First-principles data

With rev-vdW-DF2//r2SCAN+rVV10, we obtain for the reaction O-Sn(tBu)(NMe2)2* + H2O → O-Sn(tBu)(NMe2)(OH)* + HNMe2 (co-reactant's ligand exchange; following O-H* + Sn(tBu)(NMe2)3 → O-Sn(tBu)(NMe2)2* + HNMe2; the grafted Sn is bonded to one O of the surface) on hydroxylated α-cristobalite SiO2(101) (single silanols, 4.9 OH/nm²) (1.63 nm² supercell) (remark: not checked against measurements) an adsorption energy E_ads of the reactant (negative = exothermic) of -0.67 eV, a ΔE_rxn (separated reactants → separated products) of -0.01 eV, an E_rxn at the preferred site among those considered (non-interacting reactants to non-interacting products) of -0.27 eV, an energy of the adsorbed products relative to the separated reactants, prior to desorption of -0.63 eV and an energy of desorption of the volatile reaction product of 0.61 eV.
With r2SCAN+rVV10, we obtain for the etch step (*Ge)2GeF2 + HCl(g) → (*Ge)GeClF2 + *GeH (HCl breaking the Ge-Ge back bond; once the site has reacted with 1 F2) on F/Ge(100)-(2×1) with F-Ge-Ge-F dimers (1.28 nm² surface cell) (remark: not checked against measurements) an adsorption energy E_ads before reaction (negative = exothermic) of -0.36 eV and a product energy minus the sum of the isolated reactant energies of -0.21 eV.
With HSE06-D3(BJ)//r2SCAN+rVV10, we obtain for the reaction Si3H8(g) → SiH(SiH3)2* + H* (dissociative adsorption) at two neighbouring top atoms (bare Si and bare Si) on otherwise H-covered Si(111) (1.15 nm² cell) (remark: not checked against measurements) an E_ads before reaction (negative = bound) of -0.63 eV and a reaction energy with the separated reactants as the zero of energy, to the product of -2.97 eV.